Calculated properties

the reaction SiH3CH3* → SiH2CH3* + H* on Co/Si-terminated CoSi(100) precovered with 1.9 (Cp) per nm², 1.56 nm² cell; rev-vdW-DF2 (remark: this method missed its lab check on clean surfaces' barriers); reverse E_a relative to isolated adsorbed products 0.50 eV; E_TS relative to the gas-phase reactant -1.07 eV
dissociation of adsorbed NiCl2 into adsorbed NiCl and Cl on Ni/Si-terminated NiSi(111) with 2.6 preadsorbed H atoms per nm², simulation cell of 1.16 nm² in the surface plane; optB88-vdW//rev-vdW-DF2 (remark: the same calculation in rev-vdW-DF2 missed its lab check on clean surfaces' barriers; the layer rearranges into a higher form than its reference, and a lower one may exist); reverse E_a relative to isolated adsorbed products 0.72 eV; E_TS relative to the gas-phase reactant -3.37 eV; transition-state destabilisation relative to the clean surface, both energies referenced to the gas (positive = less stable) 0.45 eV
splitting of surface-bound Si2H6 into adsorbed SiH3SiH2 and one hydrogen adatom on the silicon-terminated (112) face of tetragonal WSi2 precovered with 8.0 chlorine atoms per square nanometer, simulation cell of 1.24 nm² in the surface plane; optB88-vdW//rev-vdW-DF2 (remark: the same calculation in rev-vdW-DF2 missed its lab check on clean surfaces' barriers; the surface itself rearranges; the layer rearranges into a lower form than its reference; the layer rearranges into a higher form than its reference, and a lower one may exist; the layer has a lower arrangement that the search missed; the saddle has no imaginary mode on a rigid slab; may include a further rebuilding of the surface); reverse E_a relative to isolated adsorbed products 0.26 eV
splitting of surface-bound SiH3Cl into adsorbed SiH2Cl and one hydrogen adatom on the silicon-terminated (112) face of tetragonal MoSi2 precovered with 19.4 molybdenum atoms per square nanometer, simulation cell of 1.24 nm² in the surface plane; rev-vdW-DF2 (remark: this method missed its lab check on clean surfaces' barriers; an adsorbed state may be short-lived; the path may rise further; only an estimate, as no saddle converged); reverse E_a relative to isolated adsorbed products 2.53 eV
elementary step HCOOH* → CHOH* + O* on CH2CHCH2-covered Ir(111) with 2.9 preadsorbed CH2CHCH2 per nm², simulation cell of 1.03 nm² in the surface plane; RPBE//rev-vdW-DF2; reverse E_a relative to isolated adsorbed products 0.65 eV; transition-state destabilisation relative to the clean surface, both energies referenced to the gas (positive = less stable) 0.54 eV
*HCHO → *CH2 + *O on Ru(0001) predosed with oxygen to 11.8 atoms nm⁻², simulation cell of 1.02 nm² in the surface plane; RPBE//rev-vdW-DF2 (remark: the barrier may be too high, as the path starts above the reactants' lowest state; the layer rearranges into a higher form than its reference, and a lower one may exist); reverse E_a relative to isolated adsorbed products 1.35 eV; E_TS relative to the gas-phase reactant 1.85 eV; transition-state destabilisation relative to the clean surface, both energies referenced to the gas (positive = less stable) 1.60 eV
reaction SiH2I2* → SiH2I* + I* on Si-terminated PtSi(011) (axes b < a < c) precovered with 6.3 I per nm², simulation cell of 1.58 nm² in the surface plane; RPBE//rev-vdW-DF2 (remark: the surface itself rearranges; the barrier may be too high, as the path starts above the reactants' lowest state; the layer rearranges into a higher form than its reference, and a lower one may exist); reverse E_a relative to isolated adsorbed products 0.47 eV
the reaction Rh(Me-amd)(CO)2* → Rh(CH3NC(CH3)NCH2)(CO)2* + H* on Rh(111) precovered with 23.5 B per nm², 1.57 nm² cell, Me-amd: N,N'-dimethylacetamidinate; r2SCAN+rVV10//rev-vdW-DF2 (remark: the same calculation in rev-vdW-DF2 missed its lab check on clean surfaces' barriers; the surface itself rearranges; the layer rearranges into a lower form than its reference; an adsorbed state may be short-lived; the layer has a lower arrangement that the search missed; the search may have missed a lower arrangement of the layer; the slab's lower magnetic state isn't used); reverse E_a relative to isolated adsorbed products 1.66 eV
Langmuir–Hinshelwood step Si3H8* + F* → SiH3SiH2SiH2* + HF* on F-precovered (15.7 F per nm²), Si-terminated TaSi2(10-12), simulation cell of 1.53 nm² in the surface plane; r2SCAN+rVV10//rev-vdW-DF2 (remark: the same calculation in rev-vdW-DF2 missed its lab check on clean surfaces' barriers; the surface itself rearranges; the layer rearranges into a lower form than its reference; the layer has a lower arrangement that the search missed; the barrier may be far too high, as the path may not begin at the reactant's lowest pose; the layer rearranges into a higher form than its reference, and a lower one may exist; the search may have missed a lower arrangement of the layer; may include a further rebuilding of the surface); reverse E_a relative to isolated adsorbed products 1.84 eV
CH3CH2I* → CH2CH2I* + H* over Mo(110) carrying 1.1 PhMe/nm², simulation cell of 1.75 nm² in the surface plane; RPBE//rev-vdW-DF2 (remark: an adsorbed state may be short-lived; the path may rise further; only an estimate, as no saddle converged; further bonds break past the saddle; the top lies below the separated reactants or products); reverse E_a relative to isolated adsorbed products -0.05 eV
elementary step SiH4(ads) → SiH3(ads) + H(ads) on PF3-precovered (2.9 nm⁻²) δ-Ni2Si(100) with Ni termination, indexed in the b < a < c setting, simulation cell of 1.05 nm² in the surface plane; RPBE//rev-vdW-DF2 (remark: the layer rearranges into a higher form than its reference, and a lower one may exist); reverse E_a relative to isolated adsorbed products 0.25 eV